Q: What does rev-vdW-DF2 give for SrY2F8 (space group C2/m) (-0.5% uniaxial strain along [001])?
A: The E(ε) − E(0) is 0.138 meV/atom and the uniaxial stress (tension positive) is -0.676 GPa.

Q: What does DFT-PBEsol give for MgCd<sub>2</sub>S<sub>2</sub>Te (space group #156) (ε<sub>biax</sub> = +1.5% in the (0001) plane)?
A: The E(ε) − E(0) is 2.947 meV/atom and the average in-plane normal stress (+ tensile, − compressive) is 1.268 GPa.

Q: What does PET-MAD-S 1.6 (machine-learned potential) give for cubic perovskite BaMoO3 (space group Pm-3m) (+3.6% biaxial strain in the (001) plane, other dimensions held)?
A: The E(ε) − E(0) is 37.97 meV/atom and the average in-plane normal stress (+ tensile, − compressive) is 11.79 GPa.

Task: estimate the DFT-PBEsol result for B<sub>2</sub>NP (space group #115) (-2% [001] uniaxial strain).
Answer: E(ε) − E(0) 4.935 meV/atom and uniaxial stress (tension positive) -9.030 GPa

Task: estimate the PET-OMat-S (machine-learned potential) result for Y<sub>2</sub>FeZnC (space group #123) (+3.6% axial strain along [110] at fixed cross-section).
Answer: E(ε) − E(0) 10.23 meV/atom and uniaxial stress (tension positive) 4.882 GPa

Q: What does PET-MAD-S 1.6 (machine-learned potential) give for LaAl<sub>2</sub>Si<sub>2</sub> (space group #164) (+3% biaxial strain parallel to (0001), zero out-of-plane strain)?
A: The E(ε) − E(0) is 19.84 meV/atom and the average in-plane normal stress (+ tensile, − compressive) is 4.524 GPa.

Q: What does PET-OMAD-S (machine-learned potential) give for Ta2Co (space group I4/mcm) (-3% biaxial strain in the (001) plane)?
A: The E(ε) − E(0) is 31.11 meV/atom and the average in-plane normal stress (+ tensile, − compressive) is -11.74 GPa.

Q: What does PET-MAD-S 1.6 (machine-learned potential) give for SrMgZn<sub>2</sub>Ge<sub>2</sub> (space group #164) (ε<sub>biax</sub> = -1.6% in the (0001) plane)?
A: The E(ε) − E(0) is 4.766 meV/atom and the average in-plane normal stress (+ tensile, − compressive) is -2.420 GPa.